First-principles data

With r2SCAN, we obtain for the recoil ejection of F from the surface of initially adsorbate-free TiN(100) slab with F added at an areal density of 16.8 nm⁻² (kick along the outward normal to the F atom, which has 1 F-Ti bond to the surface and is outermost, 0.71 nm² cell at 0 K) a pre-recoil F–Ti bond distance between the kicked species and the surface of 1.80 Å, a net Bader charge of the kicked fluorine atom prior to recoil of -0.63 e and an average Bader charge on the bonded Ti neighbours prior to recoil of 2.02 e.